Computed values

Q: What does DFT-HSE06 give for a substitutional As impurity at the Te site in Ge7S2Se4Te (R3m) (1 in 4)?
A: The computed energy separation between the highest filled and lowest empty states is 0.000 eV.